Computed values

Fr2PtH2 (I4/mmm) by GGA-PBEsol → elastic constant C11 29.82 GPa, elastic constant C12 15.00 GPa, elastic constant C13 5.77 GPa, elastic constant C33 27.29 GPa, elastic constant C44 -0.99 GPa
SrPbZr3O8 (Cm) by MACE-MPA-0 (machine-learned potential) → energy of formation -3.09 eV per atom
TaPd7 (C2/m), neutral vacant palladium site (next to 8 Pd and 4 Ta), 32 atoms/cell by r²SCAN → mean outward shift of the defect site's first shell of neighbours -0.059 Å, largest shift of a host atom 0.084 Å
La2CuGa4Al3 (P-4m2), neutral vacant aluminum site (5-fold site), 30 atoms per supercell, pure elements as reference by PET-OMat-S (machine-learned potential) → defect formation energy 0.27 eV
YNiAl4Ge2 (R-3m), (11-20) surface, 4.1 Å film by GGA-PBEsol → density of states within about 0.2 eV of the Fermi level 0.369 states/eV per atom
Zn6Se5Te (P31m) by PET-OMAD-S (machine-learned potential) → energy of formation -0.62 eV per atom
In3Ga2PAs4 (Cm) by HSE → theoretical smallest direct gap 0.793 eV
Fr2WOCl5 (I4mm), substitutional sulfur on the oxygen site, on 1 of 4 sublattice sites by r2SCAN+rVV10 → substitution energy 2.40 eV
MgAg2Cu (I4/mmm), (100) surface, t_film = 6.0 Å by r²SCAN → mean distance to the nearest neighbour 2.741 Å, distance between the film's outermost nuclei 4.183 Å, shortest distance between two atoms 2.725 Å
Pt7Cu5 (C2/m), (010) surface, t_film = 12.1 Å by HSE (remark: doubtful: it includes the strain energy of another functional's geometry) → surface energy 2.02 J/m²
LaY4Ag (P4/mmm), Cd substituting for Ag, 1 in 4 by r²SCAN → substitution energy -0.16 eV
Cd4Al6O12Te (I-43m), Hg substituting for Al, 1 in 12 by MACE-MPA-0 (machine-learned potential) → substitution energy 7.78 eV
CsK2YI6 (R3), neutral cesium-on-potassium antisite (site 2 of 2), 30 atoms/cell by CAM-B3LYP → theoretical widest gap near the Fermi level 7.568 eV, theoretical gap between filled and empty levels 7.568 eV
InAl2N3 (Cc), neutral vacant nitrogen site (site 2 of 3), 36 atoms/cell by r²SCAN → net spin moment of the cell 1 μB, largest spin moment on one atom 0.049 μB
TaWSe4 (P-6m2), neutral F interstitial, 24-atom cell by rev-vdW-DF2 → density of states within about 0.4 eV of the Fermi level 0.243 states/eV per atom
Ba4As2O (I4mm), (100) surface, t_film = 10.1 Å by MACE-MPA-0 (machine-learned potential) → surface energy 0.35 J/m²
ScNi2Al3 (P6_3/mmc), substitutional copper on the nickel site, on 1 of 16 sublattice sites by r²SCAN → substitution energy 0.89 eV
CsVSe3 (C222_1), (110) surface, t_film = 12.9 Å by LDA (remark: doubtful: it includes the strain energy of another functional's geometry) → surface energy 0.20 J/m²
AuBi2Sb (R-3m), neutral vacant bismuth site, 28 atoms per supercell, pure elements as reference by r²SCAN → defect formation energy 1.41 eV
CoNi3Cu2 (Pmn2_1), (100) surface, t_film = 4.9 Å by r²SCAN → density of states within about 0.2 eV of the Fermi level 0.789 states/eV per atom, spin polarisation near the Fermi level -63.21 %, largest spin moment on one atom 2.139 μB
Ag14SnGe (Amm2), neutral Ag vacancy (site 4 of 7), 32-atom cell by GGA-PBEsol → density of states within about 0.4 eV of the Fermi level 0.292 states/eV per atom
MnO2 (Fd-3m), (001) surface, 8.0 Å film by PBEsol+DMFT (remark: not the ground state) → largest lasting moment of a d shell in the paramagnet 2.914 μB, largest instantaneous moment of a d shell 3.117 μB
Cs2Rb2AgAuP2 (C2) by r²SCAN → theoretical band gap 1.25 eV
Nb5S4 (I4/m), (101) surface, t_film = 9.3 Å by HSE (remark: doubtful: it includes the strain energy of another functional's geometry) → surface energy 1.55 J/m²